{"compound": "a Si vacancy near the interface of SiO2 on Si(001) under 1.5% biaxial compression", "system": "2.1 Å into the Si from interface 1, at a site bonded to 4 Si", "method": "HSE06 hybrid DFT", "remark": "one site in one model; this method missed its lab check", "isotropic Si-29 hyperfine coupling of the atom with the most spin (charge state -1) [MHz]": -290.6}
{"compound": "a Si vacancy near the interface of SiO2 on Si0.75Ge0.25(110) strained to Si", "system": "4.5 Å into the Si0.75Ge0.25 from interface 2, at a site bonded to 1 Ge + 3 Si", "method": "HSE06 hybrid DFT", "remark": "one site in one model; this method missed its lab check", "isotropic Si-29 hyperfine coupling of the atom with the most spin (charge state +1) [MHz]": -202.5}
{"compound": "interstitial H near the Si0.75Ge0.25/Si(001) interface, with the Si0.75Ge0.25 pseudomorphic", "system": "4.1 Å into the Si0.75Ge0.25 from interface 1, bonded to 1 Ge + 1 Si at charge +1, bonded to 1 Si at charge -1", "method": "HSE06 hybrid DFT", "remark": "one site in one model; this method missed its lab check", "isotropic Si-29 hyperfine coupling of the atom with the most spin (charge state 0) [MHz]": -117.1}
{"compound": "an O vacancy near the interface of SiO2 on 4H-SiC(11-20)", "system": "1.7 Å into the amorphous SiO2 from interface 2, at a site bonded to 2 Si", "method": "HSE06 hybrid DFT", "remark": "one site in one model; this method missed its lab check", "isotropic Si-29 hyperfine coupling of the atom with the most spin (charge state -1) [MHz]": -874.8}
{"compound": "near-interface O vacancy in HfO2/Si(001)", "system": "0.3 Å into the amorphous HfO2 from interface 1, the upper (001) face of Si against HfO2, at a site bonded to 1 Hf + 2 Si", "method": "HSE06 hybrid DFT", "remark": "one site in one model; this method missed its lab check", "isotropic Si-29 hyperfine coupling of the atom with the most spin (charge state +1) [MHz]": -291.1}
{"compound": "V_Si near the Si4O5N2/Si(001) interface", "system": "3.3 Å into the Si from interface 2, at a site bonded to 4 Si", "method": "HSE06 hybrid DFT", "remark": "one site in one model; the carrier is trapped on other atoms nearby; this method missed its lab check", "isotropic Si-29 hyperfine coupling of the atom with the most spin (charge state +1) [MHz]": -259.1}
{"compound": "O-decorated N vacancy close to the interface of Si3N4 on Si(001)", "system": "0.1 Å into the Si from interface 1", "method": "HSE06 hybrid DFT", "remark": "one site in one model; this method missed its lab check", "isotropic Si-29 hyperfine coupling of the atom with the most spin (charge state 0) [MHz]": -237.9}